DFT results

Compound & Space group & System & Functional & Lowest optical phonon at the zone centre (negative if imaginary) [cm⁻¹] \\
\hline
tetragonal Co2 Ga1 Sc3 & #123 & uniaxial [001] strain of -1.2% & PET-OMat-S (machine-learned potential) & 96.76 \\
rhombohedral In5 N1 P4 & #160 & - & PBEsol & 36.29 \\